First-principles data

| compound | symmetry | case | method | remark | result |
|---|---|---|---|---|---|
| amorphous SiO$_{2}$ with 4.1×10¹⁴ OH/cm² | - | reaction [C7H17NO2Si]H* + MoCl5 → [C7H17NO2Si]MoCl4* + HCl at a full inhibitor layer of (3-aminopropyl)triethoxysilane (bound by APTES + H* → SiC7H18NO2* + C2H6O; 1.4 per nm²), less one molecule per cell,, cell footprint 1.45 nm² | HSE06-D3(BJ)//r²SCAN+rVV10 | not checked against measurements; an unconfirmed saddle; one patch of a glass that a learned potential made; the slab has a lower form | saddle-point energy relative to the isolated reactants 0.05 eV; E$_{a}$ from the adsorbed state 1.56 eV |
| Hf(cyclo[CCHCHCHCH])Cl3 adsorbed on Hf/N-terminated HfN(100) | - | - | rev-vdW-DF2 | - | r$_{max}$(Hf–Cl), adsorbate-internal bonds 2.61 Å |
| electron-impact fragmentation of TeOBr$_{2}$ gas into the cation TeOBr⁺ and the atomic anion Br⁻ | - | - | r²SCAN-D4//ωB97X-D3(BJ) | not checked against measurements | thermodynamic threshold (T = 0 K) 7.83 eV |
| a-HfO$_{2}$ with OH coverage of 6.7 nm⁻² | - | S atom (bonded to 2 H, and to Hf of the surface) of intact adsorbed H2S, θ = 0.84 nm⁻² | HSE06 ΔSCF on r²SCAN+rVV10 geometries | not checked against measurements; one small patch, and a learned potential made the glass | S 2p3/2 BE shift from S with 2 bonded H neighbors in H$_{2}$S vapor -1.34 eV |
| Al(N(CH$_{3}$)$_{2}$)I2* → Al(N(CH$_{3}$)$_{2}$)I* + I* on the Al-terminated Al$_{3}$Ti(110) surface | - | - | RPBE//rev-vdW-DF2 | this method puts whole depositions too far uphill | reaction energy E$_{rxn}$, non-interacting separate adsorbates -0.14 eV |
| otherwise hydrogen-covered silicon (001)-(2×1) surface | - | reaction Si2H6(g) → SiH3* + SiH3* (dissociative adsorption; SiH3 goes to the Ge atom and SiH3 to the Si atom) at neighbouring atoms of two dimers in one row (bare Si and bare Ge), cell cross-section 2.36 nm² parallel to the surface | r²SCAN+rVV10 | not checked against measurements | adsorption energy before reaction, E(adsorbed) − E(separated) -0.47 eV; overall reaction energy, from the separated reactants to the product -2.57 eV |
| reaction [TiO(OH)$_{4}$]²⁻ + C$_{6}$H$_{6}$O$_{2}$ ⇌ [TiO(C$_{6}$H$_{4}$O$_{2}$)(OH)$_{2}$]²⁻ + 2 H$_{2}$O in aqueous solution | - | ligand, in any protonation state: catecholate | DLPNO-CCSD(T)/CBS//B3LYP-D4 plus ωB97M-V/SMD solvation with no outer waters | not checked against measurements, and ωB97M-V/SMD's mean absolute error on binding constants is 8.1 log units | log K at 25 °C 14.0 |
| a-InGaZnO (In:Ga:Zn = 10:1:1) | - | O atom (bonded to 3 In and 1 Zn; 2.84 Å from the defect) at interstitial H (charge -1; as a hydroxyl; nearest metals In at 2.6 Å, Ga at 2.7 Å, In at 2.7 Å, In at 3.1 Å and Zn at 3.2 Å) | HSE06 on r²SCAN geometries | such values missed their lab check; a learned potential made the glass; metals trap two of the electrons, and in HSE06 such forms are almost never as stable as charge +1; includes a lasting rearrangement of the glass | nuclear quadrupole coupling constant C_Q of ¹⁷O -2.16 MHz |
| zirconium(III) nitride | Fm$\bar{3}$m | Cl$_{\mathrm{i}}$ diffusion, at rest Cl takes a site of N and pushes that atom out, under 1 bar of Cl2, as if the solution stayed dilute and no compound formed | RPBE + harmonic transition-state theory on rescaled r²SCAN geometries and vibrations | not checked against measurements; the small cell strains the interstitial, raising its energy; the small cell strains the saddle, raising its energy | log₁₀ of the permeability Φ (atoms m⁻¹ s⁻¹) at 100 °C -99.1; log₁₀ of the permeability Φ (atoms m⁻¹ s⁻¹) at 400 °C -47.2; log₁₀ of the permeability Φ (atoms m⁻¹ s⁻¹) at 800 °C -23.0 |
| wurtzite ZnO with Mg on 16.7% of the cation sites | - | (0001) film at +3% biaxial strain, one quasi-random Zn40Mg8O48 cell, lowest unconstrained path found for polarization reversal in 48 formula units | r2SCAN | not checked against measurements | polarisation switching barrier 46.1 meV per formula unit |
| the reaction Mo((CH3)3CN)* → Mo* + (CH3)3CN* on Mo(110) precovered with 10.7 O per nm² | - | 1.12 nm² cell | r²SCAN+rVV10//rev-vdW-DF2 | the same calculation in rev-vdW-DF2 missed its lab check on clean surfaces' barriers; the layer has a lower arrangement that the search missed; the layer rearranges into a higher form than its reference, and a lower one may exist; no saddle, and the path may rise further | height of the proposed path's energy maximum above the individually adsorbed products 0.73 eV |
| reaction Cu(Me-amd)* + O* → Cu(CH3NC(CH3)NCH2)* + OH* on Cu(111) | - | Me-amd: N,N'-dimethylacetamidinate | optB88-vdW//rev-vdW-DF2 | the same calculation in rev-vdW-DF2 missed its lab check | ΔE‡ from the separately adsorbed reactants 0.82 eV |